Computed values

amorphous SiBCN network in which 8% of the atoms are hydrogen (simulation cell Si₂₈B₂₄N₅₄C₈H₁₀), one Ne atom, most favorable site in one cell, center to nearest glass atom 3 Å before insertion, shortest contact after insertion 3.00 Å for Ne–H, no thermal motion
functional: r2SCAN+rVV10
remark: the glass is a bond-switching model
net Bader charge of the neon atom: -0.02 e
maximum atomic displacement of the glass: 0.01 Å
ΔE_strain of the amorphous host: 0.00 eV

vitreous Si₄O₅N₂, one Ne atom, at one cell's bottleneck, in a ring of 7 Si, 2 N and 5 O atoms, centred 2.11 Å from the nearest atom of the undisturbed glass, closest contact Ne to N 2.31 Å, at the transition state
functional: r2SCAN+rVV10
remark: a learned potential made the glass; the barrier is only a lower bound for its path; the top is approximate, as no saddle converged
net Bader charge of the neon atom: -0.05 e
maximum atomic displacement of the glass: 0.32 Å
ΔE_strain of the amorphous host: 0.27 eV

vitreous ZrO₂, one Ne atom, saddle point at a single cell's diffusion bottleneck, whose center is 1.49 Å from the closest atom of the guest-free glass, closest contact d(Ne–O) = 2.19 Å
functional: r2SCAN+rVV10
remark: a learned potential made the glass; bonds of the glass change
net Bader charge of the neon atom: -0.07 e
maximum atomic displacement of the glass: 0.96 Å
ΔE_strain of the amorphous host: 1.47 eV

porous carbon-doped oxide (SiCOH) with a methyl-to-silicon ratio of 2:3 (Si₂₇C₁₈O₄₅H₅₄ supercell), one Ne atom, most favorable site in one cell, center to nearest glass atom 2.82 Å before insertion, shortest contact after insertion 2.83 Å for Ne–H, no thermal motion
functional: r2SCAN+rVV10
remark: the glass is a bond-switching model
net Bader charge of the neon atom: -0.02 e
maximum atomic displacement of the glass: 0.06 Å
ΔE_strain of the amorphous host: 0.00 eV